Calculations on cubic Sb₅Se₈(001) surface (No. 216) (11.7 Å thick film) with r2SCAN+D4+SOC yield a density of states within about 0.2 eV of the Fermi level of 0.319 states/eV per atom. Calculations on the (11-20) surface of Y2BiTe (R-3m) (6.6 Å film) with r2SCAN meta-GGA yield a density of states within about 0.2 eV of the Fermi level of 0.391 states/eV per atom. With DFT (PBEsol), we obtain for monoclinic Co₄FeNi₈(100) surface (No. 12) (11.7 Å thick film) a density of states within about 0.2 eV of the Fermi level of 1.190 states/eV per atom, a spin polarisation near the Fermi level of -75.81 % and a largest spin moment on one atom of 2.658 μB. With DFT-LDA, we obtain for tetragonal Pt₂Ta(001) surface (No. 139) (4.2 Å thick film) a density of states within about 0.2 eV of the Fermi level of 1.417 states/eV per atom. With HSE06 hybrid DFT, we obtain for tetragonal Au₄Cu₅Pt(110) surface (No. 123) (7.9 Å thick film) (remark: doubtful) a density of states within about 0.2 eV of the Fermi level of 0.266 states/eV per atom. Calculations on trigonal AuCoCu₄Sn₆(10-10) surface (No. 164) (3.5 Å thick film) with HSE06 hybrid DFT yield a density of states within about 0.2 eV of the Fermi level of 0.332 states/eV per atom and a spin polarisation near the Fermi level of 10.08 %. With DFT (PBEsol), we obtain for rhombohedral CaCuGaPd(11-20) surface (No. 160) (4.3 Å thick film) a density of states within about 0.2 eV of the Fermi level of 0.285 states/eV per atom. Calculations on a (110) thin film of NbTi (around 10 angstroms thick, outermost niobium swapped out for tantalum) with HSE06 hybrid DFT yield a density of states within about 0.2 eV of the Fermi level of 1.321 states/eV per atom. With r2SCAN meta-GGA, we obtain for orthorhombic Au₅Pt(010) surface (No. 65) (6.0 Å thick film) a density of states within about 0.2 eV of the Fermi level of 0.274 states/eV per atom. Calculations on tetragonal Ag₈Y(110) surface (No. 139) (18.6 Å thick film) with DFT (PBEsol) yield a density of states within about 0.2 eV of the Fermi level of 0.468 states/eV per atom. With DFT (PBEsol), we obtain for the (100) surface of SrAg4 (I4/mmm) (4.3 Å film) (remark: doubtful) a density of states within about 0.2 eV of the Fermi level of 0.206 states/eV per atom. With DFT-LDA, we obtain for tetragonal MoV₈(100) surface (No. 139) (13.4 Å thick film) a density of states within about 0.2 eV of the Fermi level of 1.296 states/eV per atom.